otherwise H-covered Si(001)-2×1, with one Ge atom just under the site, reaction SiH2Cl2(g) → SiH2Cl* + Cl* (dissociative adsorption) at the two atoms of one dimer (bare Si and bare Si), 2.36 nm² cell by transition-state theory on ωB97M-V//r2SCAN+rVV10 (remark: r2SCAN+rVV10 missed its lab check on barriers) → log10(k/s⁻¹) from the adsorbed state at 800 °C 11.2, log10(k/s⁻¹) from the adsorbed state at 1000 °C 11.3